Simulation summary

clean (100)-oriented TiN surface, reaction C2H5O* + H2 → EtOH + H* at a full inhibitor layer of ethanol (bound by EtOH → C2H5O* + ½ H2; 6.7 per nm²), simulation cell cross-section 1.78 nm² by r2SCAN+rVV10 → H–O separation at the saddle point for the bond that forms 1.23 Å, transition-state distance of the cleaved H-H bond 1.01 Å, TS imaginary frequency (lower bound) 836 cm⁻¹
reaction Ni(tmeda)(CH3)Cl* → Ni(tmeda)Cl* + CH3* on Al/Ni-terminated NiAl(110), tmeda: tetramethylethylenediamine by harmonic transition-state theory on optB88-vdW//rev-vdW-DF2 (remark: the same calculation in rev-vdW-DF2 missed its lab check on barriers; a bond is so stretched that an adsorbate may be little more than its pieces; the saddle has no imaginary mode on a rigid slab) → log10 of the forward rate coefficient in s⁻¹ at 200 °C 11.8, log10 of the forward rate coefficient in s⁻¹ at 300 °C 12.0, log10 of the forward rate coefficient in s⁻¹ at 400 °C 12.2
perovskite SrTiO3:Ga,F (1 Ga_Ti + 1 F_O per 8 f.u.), Pm-symmetry configuration, lowest in energy of those found, stress σ = 0 by r2SCAN+rVV10 (remark: not checked against measurements; its symmetry isn't settled) → relative contribution of O orbitals to the VB edge 0.98, titanium character of the conduction-band-edge states 0.96
gas-phase reaction CrCp(CO)2(NO) → CrCp(CO)2 + NO by r2SCAN-D4//PBE0-D3(BJ) (remark: not checked against measurements) → bond dissociation enthalpy (BDE) at 298 K 319.5 kJ mol⁻¹
dissociation of an isolated PbOCl2 molecule into PbOCl and Cl⁻ upon capture of a free electron by r2SCAN-D4//ωB97X-D3(BJ) (remark: not checked against measurements) → thermochemical threshold at 0 K -1.89 eV
clean C54-TiSi2(001), reaction Ru(dmpd)2 → C14H21Ru* + H* (by C-H scission; Ru(dmpd)2 = bis(2,4-dimethylpentadienyl)ruthenium), simulation cell cross-section 1.57 nm² by optB88-vdW//r2SCAN+rVV10 (remark: not checked against measurements; other bonds change too; the slab has a lower form) → energy change from isolated reactants to adsorbed products, surface annealed -2.82 eV
Si, N_{Si}–F_{i} center, charge 0, atom: F with 1 Si at 1.62 Å, part of the defect by PBEsol ΔSCF on r2SCAN geometries (remark: such values missed their lab check, which had only other elements; one k-point can split like atoms by about 0.3 eV) → ΔEB(F 1s) relative to F_i (q = +1) -2.30 eV
low-density amorphous InGaZnO4 (4.75 g/cm³), O atom (bonded to 4 Zn; 3.15 Å from the defect) at interstitial H (charge +1; as a hydroxyl; nearest metals Ga at 2.2 Å, Zn at 2.3 Å, Zn at 2.4 Å, In at 3.1 Å and Ga at 3.1 Å) by HSE06 on r2SCAN geometries (remark: such values missed their lab check; a learned potential made the glass; includes a lasting rearrangement of the glass) → C_Q (e²qQ/h) of ¹⁷O 2.36 MHz
C2H2* on Si-terminated PtSi(011) (setting with b < a < c) by optB88-vdW//rev-vdW-DF2 (remark: the same calculation in rev-vdW-DF2 missed its lab check on binding energies) → ΔG_ads (harmonic approximation, 200 °C, 10 Pa) -0.99 eV, ΔG_ads (harmonic approximation, 300 °C, 10 Pa) -0.74 eV, ΔG_ads (harmonic approximation, 400 °C, 10 Pa) -0.49 eV
AlN, Cl_{N} center, charge -1, spin 1/2, about Cs symmetry, nucleus: Al with 4 N at 1.87 to 1.90 Å, 5.22 Å from the atom with the most spin, mean of 2 alike by DD-PBE0 on HSE06 geometries (remark: the isotropic part lacks core polarization) → isotropic component of the aluminum-27 hyperfine interaction 11.1 MHz, axial hyperfine coupling constant b of ²⁷Al with A∥ = a + 2b 0.48 MHz
the aqueous cleavage of the Si-Si bond of SiH2(OH)-Si(SiH3)(GeH3)2 (a cluster model of SiGe) by HF, 3 further explicit waters, etchant at 1 mol/L, associative path by ωB97M-V/C-PCM//B3LYP-D4 (remark: this method missed its lab check) → Gibbs free energy barrier at 25 °C (largest rise from the reactants or any preceding minimum) 67.9 kJ mol⁻¹, log₁₀(k_TST/s⁻¹) per bond (25 °C, [etchant] = 1 M) 0.9
gas-phase reaction [Y(NEt2)3]2 → 2 Y(NEt2)3 by a collision-limit estimate on ωB97M-V//PBE0-D3(BJ) (remark: not checked against measurements) → upper-bound log10 k(p→∞) at 200 °C, with k in s⁻¹ -4.0, upper-bound log10 k(p→∞) at 300 °C, with k in s⁻¹ 0.2, upper-bound log10 k(p→∞) at 400 °C, with k in s⁻¹ 3.2
Al(CH3CH(CH2)CH3)3 + RhF6 → Al(CH3CH(CH2)CH3)3F + RhF5 (all species adsorbed, RhAl(110), Al/Rh termination) by r2SCAN+rVV10//rev-vdW-DF2 (remark: this method puts whole depositions too far uphill) → ΔE_rxn (species adsorbed separately) -4.12 eV
layered hexagonal AlN doped with 4.17 cat% Y, held flat, fully relaxed Al46Y2N48 supercell, one special quasi-random structure by HSE06 on r2SCAN+rVV10 geometries (remark: not checked against measurements) → ΔE relative to wurtzite 218.1 meV per formula unit
amorphous HfO2 with 6.7 OH per nm², C atom (in C8H25HfN4; bonded to 3 H and N; one of 8 alike) of reacted Hf(NMe2)4 (turned into C8H25HfN4 (with H from the slab, on Hf and O)), coverage 0.84 per nm² by r2SCAN ΔSCF on r2SCAN+rVV10 geometries (remark: its lab check passed, but had no case like this; one small patch, and a learned potential made the glass; other products may be lower) → EB(C 1s) (adsorbate-free surface E_vac = 0, calibrated to one experimental line) 290.31 eV
2H-MoTe2 (space group P63/mmc, No. 194), P_{Te} center, chemical potentials referenced to the elemental phases by HSE (remark: not checked against measurements) → midgap formation energy 0.45 eV, equilibrium charge state for a mid-gap Fermi level -1 e, formation energy (charge 0, Fermi level at VBM) 0.62 eV, formation energy (charge -1, Fermi level at VBM) 1.06 eV
amorphous SiO2 surface with an OH density of 4.1 nm⁻², reaction O-H* + MoO2Cl2 → O-MoO2Cl* + HCl at a full inhibitor layer of acetic acid (bound by AcOH + OH* → C2H3O2* + H2O; 3.4 per nm²), less one molecule per cell,, simulation cell cross-section 1.45 nm² by r2SCAN+rVV10 (remark: an unconfirmed saddle; one patch of a glass that a learned potential made; the slab has a lower form) → reacting H-Cl distance at the transition state 1.48 Å, reacting Mo-O distance at the transition state 2.04 Å, reacting O-H distance at the transition state 1.28 Å, reacting Mo-Cl distance at the transition state 2.85 Å
clean CoSi2(111) surface with Si–Co–Si trilayer termination, Cl atom (in Cl5Si2; bonded to Si; one of 5 alike) of reacted Si2Cl6 (split into Cl5Si2 (on Co) and Cl (on Co and Si)), 0.91 nm⁻² coverage by r2SCAN on r2SCAN+rVV10 geometries (remark: other products may be lower; a charge-transfer final state, so the main line may lie higher) → final-state partial charge on Cl from Bader analysis, including the charge of the core hole -0.03 e, screening electrons gained by the adsorbate with the core hole (Bader count, which overstates charge transfer) 0.57
amorphous In-Ga-Zn oxide (In:Ga:Zn = 3:1:1), O atom (bonded to 1 In and 2 Ga; 2.86 Å from the defect) at interstitial H (charge -1; as a hydroxyl; nearest metals Ga at 2.4 Å, Zn at 2.7 Å, Ga at 2.8 Å, Zn at 2.8 Å and Zn at 3.0 Å) by r²SCAN (remark: not checked against measurements; a learned potential made the glass; it may ionize in a larger cell; metals trap two of the electrons, and in HSE06 such forms are almost never as stable as charge +1; includes a lasting rearrangement of the glass; without the cell's charged background, about 0.2 eV higher per unit of positive charge; with the core hole its sign may differ) → ΔEB(O 1s, initial state) with respect to the pristine-film O average 0.52 eV, initial-state ΔBE(O 1s) vs. the same atom without the defect 0.09 eV
dissociative ionization of gaseous MoHF4 into MoF4 + H⁺ + 2 e⁻ by electron impact by B2GP-PLYP-D3(BJ)//ωB97X-D3(BJ) (remark: not checked against measurements) → thermochemical threshold at 0 K 15.28 eV
PRh2 (space group Fm-3m, No. 225) by PBEsol + Boltzmann transport with electron-phonon scattering (remark: the same calculation in r2SCAN missed its lab check) → phonon-limited electrical resistivity at 295 K 3.81 μΩ·cm, phonon-limited electron mean free path at 295 K, calculated as ρλ divided by the phonon-limited resistivity 25.0 nm
GaN, Sb_{N} center, charge +1, spin 1/2, about C1 symmetry, nucleus: Sb with 4 Ga at 2.40 to 2.48 Å, part of the defect and with the most spin by PBEsol on HSE06 geometries (remark: the isotropic part lacks core polarization; in a test radical the isotropic part was over 25% off the all-electron value) → ¹²¹Sb Fermi contact hyperfine constant -35.8 MHz, anisotropic ¹²¹Sb hyperfine constant b (A∥ = a + 2b) 340 MHz
perovskite phase of SrTiO3, film orientation: (111), biaxial strain: +2%, space group: Cc, No. 9 by HSE06 on r2SCAN+rVV10 geometries (remark: not checked against measurements; functionals give different space groups) → calculated VBM–CBM gap 3.62 eV
the reaction Rh(acac)(cod)* + O* → Rh(cyclo[CH2CH2CHCHCH2CHCHCH])(acac)* + OH* on Rh(111), acac: acetylacetonate, cod: 1,5-cyclooctadiene by optB88-vdW//rev-vdW-DF2 (remark: this method puts whole depositions too far uphill) → ΔE_rxn (species adsorbed separately) 0.13 eV